Simulation summary

According to WC, Cs4TeHI (No. 107) has an effective mass of electrons of 0.35 m₀. At the r2SCAN meta-GGA level, Ti4V2Co5Ir (Cm) shows a cell volume per atom of 13.2 Å^3/atom.